Computed values

- lutetium- and niobium-codoped HfO2, space group Pbcn (No. 60), cation-site fractions 3.12% Lu and 3.12% Nb, stress-free, one quasi-random Hf30LuNbO64 cell: r²SCAN (remark: not checked against measurements) E − E_Pca2_1 18.9 meV per formula unit
- antipolar orthorhombic (Pbca) HfO2 co-doped with 6.25 cat.% Sc and 6.25 cat.% Nb, stress-free, one quasi-random Hf28Sc2Nb2O64 cell: r²SCAN (remark: not checked against measurements) E − E_Pca2_1 -12.9 meV per formula unit
- tetragonal (P42/nmc) phase of Hf0.5Zr0.5O2 doped with Zn on 6.25% of cation sites, with 3.12% of the O sites vacant for charge compensation, stress-free, one quasi-random Hf15Zr15Zn2O62 cell: r2SCAN+rVV10 (remark: this method missed its lab check) E − E_Pca2_1 5.7 meV per formula unit
- strontium-doped Hf0.5Zr0.5O2, monoclinic P21/c polymorph, 3.12% cation-site substitution, 1.56% of O sites vacant as compensation, stress-free, one quasi-random Zr16Hf15SrO63 cell: LDA (remark: not checked against measurements) E − E_Pca2_1 -29.7 meV per formula unit
- 6.25 cat.% Si-doped tetragonal Hf0.5Zr0.5O2 (P42/nmc) with 3.12% uncompensated O vacancies per O site, stress-free, one quasi-random Hf15Zr15Si2O62 cell: r2SCAN+rVV10 (remark: this method missed its lab check; the polar phase is strongly distorted; the tetragonal cell is distorted, and is tetragonal only on average) E − E_Pca2_1 -8.9 meV per formula unit
- orthorhombic antipolar ZrO2 (space group No. 61, Pbca) containing samarium on 12.5% of its cation sites and charge-balancing oxygen vacancies on 3.12% of its O sites, stress-free, one quasi-random Zr28Sm4O62 cell: r2SCAN+rVV10 (remark: not checked against measurements; a more distorted form of the stress-free polar phase is lower) E − E_Pca2_1 -17.9 meV per formula unit
- Co-doped Pbcn HfO2 (3.12 cat.% Co) with compensating O vacancies on 1.56% of O sites, stress-free, one quasi-random Hf31CoO63 cell: r2SCAN+rVV10 (remark: not checked against measurements) E − E_Pca2_1 81.1 meV per formula unit
- non-polar orthorhombic (Pbcn) HfO2 with Cd on 6.25% of the cation sites and compensating vacancies on 3.12% of the O sites, stress-free, one quasi-random Hf30Cd2O62 cell: r2SCAN+rVV10 (remark: not checked against measurements) E − E_Pca2_1 117.1 meV per formula unit
- t-phase (P42/nmc) ZrO2 with Al and Sc dopants on 6.25% and 6.25% of the cation sites and compensating vacancies on 3.12% of the O sublattice, stress-free, one quasi-random Zr28Al2Sc2O62 cell: PBEsol (remark: the same calculation in r2SCAN+rVV10 missed its lab check; a more distorted form of the stress-free polar phase is lower; the tetragonal cell is distorted, and is tetragonal only on average) E − E_Pca2_1 -39.2 meV per formula unit
- Ce-doped antipolar orthorhombic Pbca HfO2 with 18.8% of the cation sites occupied by Ce, stress-free, one quasi-random Hf26Ce6O64 cell: r2SCAN+rVV10 (remark: not checked against measurements) E − E_Pca2_1 -6.2 meV per formula unit
- non-polar orthorhombic (Pbcn) HfO2 with Al on 12.5% of the cation sites and compensating vacancies on 3.12% of the O sites, with the dopants filling adjacent cation planes in turn, normal to the polar phase's a axis, stress-free, Hf28Al4O62 cell: r2SCAN+rVV10 (remark: not checked against measurements) E − E_Pca2_1 23.4 meV per formula unit
- O-deficient Sc-doped monoclinic Hf0.5Zr0.5O2 (P21/c), 6.25% of cations replaced by Sc, 1.56% of O sites vacant to balance the dopant and 1.56% more vacant and uncompensated, stress-free, one quasi-random Hf15Zr15Sc2O62 cell: LDA (remark: not checked against measurements) E − E_Pca2_1 -37.6 meV per formula unit
- t-phase (P42/nmc) ZrO2 with Gd and Ge dopants on 12.5% and 6.25% of the cation sites and compensating vacancies on 3.12% of the O sublattice, stress-free, one quasi-random Zr26Gd4Ge2O62 cell: HSE06 on r2SCAN+rVV10 geometries (remark: the same calculation in r2SCAN+rVV10 missed its lab check; the polar phase is strongly distorted) E − E_Pca2_1 -44.2 meV per formula unit
- antipolar orthorhombic (Pbca) ZrO2 with Y on 6.25% of the cation sites and compensating vacancies on 1.56% of the O sites, with the dopants filling adjacent cation planes in turn, normal to the polar phase's b axis, stress-free, Zr30Y2O63 cell: HSE06 on r2SCAN+rVV10 geometries (remark: not checked against measurements) E − E_Pca2_1 -4.9 meV per formula unit
- tellurium-doped o-Hf0.5Zr0.5O2 (Pbcn), dopant content 3.12% of cation sites, stress-free, one quasi-random Zr16Hf15TeO64 cell: HSE06 on r2SCAN+rVV10 geometries (remark: not checked against measurements) E − E_Pca2_1 26.0 meV per formula unit
- non-polar orthorhombic (Pbcn) Hf0.5Zr0.5O2 with Gd on 3.12% of the cation sites and Ta on 3.12% of the cation sites, stress-free, one quasi-random Hf15Zr15GdTaO64 cell: PBEsol (remark: not checked against measurements) E − E_Pca2_1 78.9 meV per formula unit
- tetragonal (P42/nmc) phase of ZrO2 doped with La on 12.5% of cation sites, with 3.12% of the O sites vacant for charge compensation, stress-free, one quasi-random Zr28La4O62 cell: r2SCAN+rVV10 (remark: this method missed its lab check; the polar phase is strongly distorted) E − E_Pca2_1 -31.3 meV per formula unit
- tetragonal (P42/nmc) phase of HfO2 doped with Al on 18.8% of cation sites, with 4.69% of the O sites vacant for charge compensation, stress-free, one quasi-random Hf26Al6O61 cell: LDA (remark: the same calculation in r2SCAN+rVV10 missed its lab check; the polar phase is strongly distorted; the tetragonal cell is distorted, and is tetragonal only on average) E − E_Pca2_1 -78.5 meV per formula unit
- lead-doped HfO2, monoclinic P21/c polymorph, 9.38% cation-site substitution, 4.69% of O sites vacant as compensation, stress-free, one quasi-random Hf29Pb3O61 cell: LDA (remark: not checked against measurements) E − E_Pca2_1 -11.7 meV per formula unit
- N:HfO2 (antipolar Pbca, N on 9.38% of anion sites, compensating V_O on 4.69% of O sites), stress-free, Hf32O55N6 cell: r²SCAN (remark: not checked against measurements) E − E_Pca2_1 -7.2 meV per formula unit
- monoclinic (P21/c) ZrO2 with In on 6.25% of the cation sites and Nb on 6.25% of the cation sites, stress-free, one quasi-random Zr28In2Nb2O64 cell: PBEsol (remark: not checked against measurements) E − E_Pca2_1 -44.7 meV per formula unit
- indium- and tantalum-codoped ZrO2, space group Pbcn (No. 60), cation-site fractions 6.25% In and 6.25% Ta, stress-free, one quasi-random Zr28In2Ta2O64 cell: PBEsol (remark: not checked against measurements) E − E_Pca2_1 82.7 meV per formula unit
- antipolar orthorhombic (Pbca) HfO2 with Ce on 12.5% of the cation sites, with the dopants clustered on neighbouring sites, stress-free, Hf28Ce4O64 cell: r2SCAN+rVV10 (remark: not checked against measurements) E − E_Pca2_1 -14.0 meV per formula unit
- tetragonal (P42/nmc) HfO2 doped with Sc on 6.25% of the cation sites, with compensating vacancies on 1.56% and uncompensated vacancies on 1.56% of the O sites, stress-free, one quasi-random Hf30Sc2O62 cell: r²SCAN (remark: the same calculation in r2SCAN+rVV10 missed its lab check; the tetragonal cell is distorted, and is tetragonal only on average) E − E_Pca2_1 46.2 meV per formula unit